First-principles data

We ran DFT (PBEsol) on MgLaAgSi2 (space group I-4m2) and found that its lowest optical phonon at the zone centre (negative if imaginary) is 96.13 cm⁻¹.

We ran PET-OMat-S (machine-learned potential) on RhNi2Te6 (space group P-31m) and found that its lowest optical phonon at the zone centre (negative if imaginary) is 78.25 cm⁻¹.

We ran PET-OMat-S (machine-learned potential) on Ag2ZnIn (space group I4/mmm) and found that its lowest optical phonon at the zone centre (negative if imaginary) is 66.62 cm⁻¹.

When Pt2NiZn (space group I4/mmm) is calculated with DFT (PBEsol), the lowest optical phonon at the zone centre (negative if imaginary) is 95.36 cm⁻¹.